{"compound": "Cu6InSn", "space_group": "Fm-3m", "method": "MS2", "formation enthalpy [eV per atom]": 0.00}
{"compound": "ordered BeZn2STe1.5Se0.5", "space_group": "C2", "method": "r2SCAN meta-GGA", "formation enthalpy [eV per atom]": -0.69}
{"compound": "Sr2CdSn3", "space_group": "Cm", "method": "MACE-MPA-0 (machine-learned potential)", "formation enthalpy [eV per atom]": -0.50}
{"compound": "ordered GeS0.4Se0.6", "space_group": "I4/mmm", "method": "HSE06 hybrid DFT", "formation enthalpy [eV per atom]": -0.13}
{"compound": "TaV2C", "space_group": "Cmcm", "method": "r2SCAN meta-GGA", "formation enthalpy [eV per atom]": -0.47}
{"compound": "MgIn2Se2Te2", "space_group": "C2", "method": "AM05", "formation enthalpy [eV per atom]": -0.57}
{"compound": "BaRh3Sn2", "space_group": "P6/mmm", "method": "DFT-LDA", "remark": "doubtful: it includes the strain energy of another functional's geometry", "formation enthalpy [eV per atom]": -0.55}
{"compound": "Sb2OSe2", "space_group": "Cmc21", "method": "SevenNet-l3i5 (machine-learned potential)", "formation enthalpy [eV per atom]": -0.53}
{"compound": "Ga4NP2As", "space_group": "P-4m2", "method": "PET-OMat-S (machine-learned potential)", "formation enthalpy [eV per atom]": -0.26}
{"compound": "ScHfTi4", "space_group": "P-6", "method": "HSE06 hybrid DFT", "formation enthalpy [eV per atom]": 0.05}
{"compound": "HfTi2Te3H6", "space_group": "Cm", "method": "PET-MAD-S 1.6 (machine-learned potential)", "formation enthalpy [eV per atom]": -0.44}
{"compound": "Ti4W5", "space_group": "P-3m1", "method": "rMS-RPBEl", "formation enthalpy [eV per atom]": 0.03}
{"compound": "KFe2IO6", "space_group": "R3", "method": "HSE06 hybrid DFT", "formation enthalpy [eV per atom]": -1.17}
{"compound": "ordered Cd0.25Hg0.25Zn0.5S", "space_group": "P3m1", "method": "DFT (PBEsol)", "formation enthalpy [eV per atom]": -0.59}
{"compound": "ordered As2Se0.5S0.5", "space_group": "P-1", "method": "r2SCAN+rVV10", "formation enthalpy [eV per atom]": -0.05}
{"compound": "TaRhCu4", "space_group": "F-43m", "method": "PET-OMat-S (machine-learned potential)", "formation enthalpy [eV per atom]": -0.11}
{"compound": "AlSb2O4Br", "space_group": "P4/mmm", "method": "DFT-LDA", "formation enthalpy [eV per atom]": -1.87}
{"compound": "Sr2Ca4TeSe5", "space_group": "C2/m", "method": "optB86b-vdW", "remark": "doubtful: it includes the strain energy of another functional's geometry", "formation enthalpy [eV per atom]": -2.05}
{"compound": "Li2SiN2", "space_group": "I4/mmm", "method": "r2SCAN meta-GGA", "formation enthalpy [eV per atom]": -0.42}
{"compound": "In4NPAs2", "space_group": "P-42m", "method": "PBEsol+SOC", "remark": "doubtful: it includes the strain energy of another functional's geometry", "formation enthalpy [eV per atom]": -0.03}
{"compound": "TiCr2CN2", "space_group": "P3m1", "method": "r2SCAN+rVV10", "formation enthalpy [eV per atom]": -0.63}
{"compound": "Y2ScGaN", "space_group": "P4/mmm", "method": "HSE06 hybrid DFT", "remark": "doubtful: it includes the strain energy of another functional's geometry", "formation enthalpy [eV per atom]": -1.13}
{"compound": "BaMgSbF", "space_group": "P4/nmm", "method": "rev-vdW-DF2", "formation enthalpy [eV per atom]": -2.00}
{"compound": "CoPt5Cu6", "space_group": "P-62m", "method": "DFT (PBEsol)", "formation enthalpy [eV per atom]": -0.08}